Computed values

Within r²SCAN, chlorine substituting for oxygen in amorphous InGaZnO₄ (charge -1, as a chloride ion, with two electrons trapped near it, with Cl bonded to Zn at 2.54 Å, In at 2.59 Å) (remark: a learned potential made the glass; the ion has left its site, so it's more like an interstitial near a neutral vacancy) is found to have a harmonic frequency of the defect's highest localized mode with the host clamped of 220 cm-1 and a net atomic charge of that Cl from Bader analysis of -0.67 e.